First-principles data

HfCoNiSi3 (#160), platinum at the nickel position (Pt_Ni), sublattice concentration 1/4 by OFR2 (remark: doubtful: the average over energy may be far from the value at the Fermi level itself, and can even change the other way) => density of states within about 0.4 eV of the Fermi level 0.361 states/eV per atom
orthorhombic CaGe2O5, selenium at the germanium position (Se_Ge) (6-fold site), sublattice concentration 1/8 by PBEsol => substitution energy 3.99 eV
MgIr8 (110) surface (#139), 11.5 Å thick film by HSEsol => work function 5.57 eV
Sc2CoNiGa10 (P4/mmm) by TM => density of states within about 0.4 eV of the Fermi level 0.332 states/eV per atom
CaPd2Au4 (I4/mmm), Cd substituting for Au, 1 in 16 by TM => density of states within about 0.4 eV of the Fermi level 0.354 states/eV per atom
Hf2Ta2S3Se5 (#6), freestanding sheet, 1L by r2SCAN+D3(BJ) (remark: doubtful) => work function 5.26 eV
Rh5Co (10-10) surface (#164), 4.6 Å thick film by r2SCAN+rVV10 => density of states within about 0.2 eV of the Fermi level 1.216 states/eV per atom, spin polarisation near the Fermi level -13.20 %, largest spin moment on one atom 2.242 μB
Hf4SSe5Te2 (#156), neutral tellurium-on-selenium antisite defect (Te_Se) (site 2 of 5), 36-atom supercell, elemental reference states by PET-MAD-S 1.6 (machine-learned potential) (remark: doubtful: it includes the strain energy of another functional's geometry) => formation energy 0.93 eV
RbKPb2I6 (#146), sulfur at the iodine position (S_I) (site 1 of 2), sublattice concentration 1/18 by MACE-MPA-0+D3(BJ) (machine-learned potential) => substitution energy 1.44 eV
CrB-type ScSi (Cmcm), Ti substituting for Sc, 1 in 14 by r2SCAN => substitution energy 0.47 eV
Sc2Se (#164), neutral oxygen interstitial (O_i), supercell of 27 atoms by r2SCAN => largest shift of a host atom 0.180 Å
Cs2NaLi2Br5 (#12) by r2SCAN (remark: doubtful: the cell and its end members may not have kept one structure) => energy of mixing from Cs2Li3Br5 and Cs2Na3Br5 in the C2/m structure -22.21 meV/atom
trirutile MgBi2O6, manganese at the bismuth position (Mn_Bi), sublattice concentration 1/8 by r2SCAN => substitution energy -1.00 eV
MnIn2S2Se2 (#8), bismuth at the manganese position (Bi_Mn), sublattice concentration 1/4 by PBEsol => lattice constant a 6.949 Å, lattice constant b 4.079 Å, lattice constant c 12.61 Å, mean distance from the doped site to its 5 nearest neighbours 2.803 Å, change in volume per atom 5.966 %
Mn2ZrGe2, (100) slab, thickness: approx. 8 Å, indexing: ordered cell, substitution: Ni for outermost Mn by PBEsol => work function 4.32 eV
HfPt8 (100) surface (#139), 16.8 Å thick film by vdW-DF2 (remark: doubtful: it includes the strain energy of another functional's geometry) => surface energy 1.41 J/m²
IrNi5Zn4 (110) surface (#123), 3.7 Å thick film by HSE06 => calculated band gap 0.00 eV
AgHg2AlSe4 (I-42m), (100) surface, 9.0 Å film by HSE06 => mean distance to the nearest neighbour 2.445 Å, distance between the film's outermost nuclei 9.343 Å, shortest distance between two atoms 2.361 Å
Ru2CuAl3 (#129) by r2SCAN+SOC => density of states within about 0.4 eV of the Fermi level 0.308 states/eV per atom
MgHgZn2Te2Se2 (P1) by vdW-DF2 (remark: doubtful: it includes the strain energy of another functional's geometry) => energy of mixing from MgHgZn2Te4 and MgHgZn2Se4 in the I-4 structure 8.546 meV/atom
TaMo2 (110) surface (#123), 9.0 Å thick film by r2SCAN+SOC => surface energy 2.98 J/m²
Hf5Zr2N2 (010) surface (#12), 4.4 Å thick film by HSE06 (remark: doubtful: it includes the strain energy of another functional's geometry) => surface energy 1.56 J/m²
SrZn2Al5 (010) surface (#71), 18.3 Å thick film by r2SCAN => surface energy 0.90 J/m²
TaWV2Se8 (#44), antimony at the vanadium position (Sb_V), sublattice concentration 1/4 by r2SCAN+D3(BJ) => density of states within about 0.4 eV of the Fermi level 0.389 states/eV per atom, spin polarisation near the Fermi level 9.78 %, net spin moment of the cell 3.783 μB, largest spin moment on one atom 1.343 μB